Computed values

amorphous phase of InGaZnO4, reaction Ga-O + H2 → Ga-H + H-O of one molecule with one Ga-O bond, lowest among the bonds of this kind examined by r²SCAN+rVV10 (remark: barely checked against measurements; a learned potential made the glass; probably about 0.2 eV too low, to judge by coupled cluster on molecules; the search is unsure in glasses with a metal; reducing the cations instead may be far more favourable; the attacked bond doesn't fully break) -> saddle-point energy (isolated molecule + pristine glass taken as zero) 0.99 eV
amorphous SiO2 surface with an OH density of 4.1 nm⁻², Mo(CO)6 adsorbed, 1.45 nm² surface unit cell by transition-state theory on ωB97M-V//r²SCAN+rVV10 (remark: not checked against measurements; one patch of a glass that a learned potential made; the slab has a lower form) -> Arrhenius activation energy of molecular desorption at 250 °C 0.67 eV, log10 of the first-order rate constant for molecular desorption in s⁻¹ at 150 °C 9.6, log10 of the first-order rate constant for molecular desorption in s⁻¹ at 250 °C 11.1, log10 of the first-order rate constant for molecular desorption in s⁻¹ at 350 °C 12.2, log10 of the first-order rate constant for molecular desorption in s⁻¹ at 450 °C 12.9